scheelite-type scandium vanadate (I4_1/a, #88)
functional: r2SCAN
quadrupole coupling size (V): 8.36 MHz
highest NQR line (V): 1.79 MHz
field gradient Vzz (O): 3.18 ×10²¹ V/m²
field gradient's asymmetry (O): 0.73
quadrupole coupling size (O): 1.97 MHz
highest NQR line (O): 0.545 MHz

tetragonal In2Au4Ba (I4/mcm, #140)
functional: r2SCAN
resistivity times mean free path along worst axis: 20.4 ×10⁻¹⁶ Ω m²

tetragonal Re2Rb3NCl10 (I4/mmm, #139)
functional: r2SCAN+rVV10
mean Bader charge (Rb): 0.88 e
mean Bader charge (Re): 2.04 e
mean Bader charge (N): -0.89 e
mean Bader charge (Cl): -0.58 e

hexagonal Ru12Hf2P7 (P-6, #174)
functional: r2SCAN
elastic constant (C11): 421 GPa
elastic constant (C12): 228 GPa
elastic constant (C13): 177 GPa
elastic constant (C33): 363 GPa
elastic constant (C44): 148 GPa